crystal, space group, system, theory, surface energy per unit area [J m-2]
Hf2InC MAX phase(10-10), -, "top layer In (out of Hf2In), then 2 Hf (out of Hf2In) and 2 C", r2SCAN meta-GGA, 1.92
Cs2ReO3Cl3(100), "Pnma, orthorhombic", "top layer Cs, then O", r²SCAN+rVV10, 0.23
Cu2CdGeTe2Se2(001), "C2, monoclinic", "top layer a half layer of Cd, then Te", r²SCAN+rVV10, 0.59
Fe3B2(100), "P4/mbm, tetragonal", "top layer Fe, then B", r2SCAN meta-GGA, 3.10
Y10In3Sn3(10-11), "P-62m, hexagonal", "top layer a half layer of YIn, then Y", r2SCAN meta-GGA, 1.19
Fe3Ni2(011), "Immm, orthorhombic", "top layer a half layer of Fe, then Fe and Ni", r2SCAN meta-GGA, 2.61
AuRhS2(11-20), "R-3m, rhombohedral", "top layer AuRhS2, then AuRhS2", r2SCAN meta-GGA, 0.90
RbLuS2, R-3m, "(10-14) surface, ending in S over RbLu", r²SCAN+rVV10, 0.52